Cu (space group Fm-3m), cleavage along a (100) plane decorated with O interstitials, 3.92 O atoms/nm² (1 per 4 primitive surface cells), charge-neutral supercell, cleaved between atomic layers 1.79 Å apart by r²SCAN (remark: not checked against measurements) => W_sep(with O) − W_sep(pure) per O atom for rigid cleavage -1.69 eV, ideal cleavage strength (rigid separation) 17.1 GPa, peak traction change Δσ_max/σ_max,0 relative to the pure crystal -27.5 %